Task: estimate the ωB97X-D3(BJ) result for gaseous In(OH)(Me-amd)2⁺ (doublet, cation of: bis(N,N'-dimethylacetamidinato)(hydroxo)indium).
Answer: zero-point energy 7.500 eV